{"formula": "the reaction SiCl3OC(CH3)(CHC(CH3)(O))* → SiCl2OC(CH3)(CHC(CH3)(O))* + Cl* on Co/Si-terminated CoSi2(110)", "xc": "rev-vdW-DF2", "remark": "DFT didn't follow the whole path", "Si-Cl bond length in the transition state (breaking bond) [Å]": 2.09, "TS imaginary mode frequency with a frozen slab (absolute value) [1/cm]": 106, "net Bader charge of the adsorbate at the transition state [e]": -1.75, "change in forward activation energy on including zero-point energy [eV]": -0.02}